formula & symmetry & method & shear modulus [GPa] & modulus of elasticity in tension [GPa] & Poisson's ratio ν & density ρ [g/cm3] & K [GPa] & Ranganathan–Ostoja-Starzewski anisotropy index \\
\hline
monoclinic Zr(PO4)F & C2/c, No. 15 & DFT (r2SCAN) & 40.1 & 97.5 & 0.22 & 3.51 & 33.8 & 6.2 \\
Pd6ZnSb2 & P-62m & DFT (r2SCAN) & 29.1 & 81.7 & 0.40 & 10.6 & 125 & 5.9 \\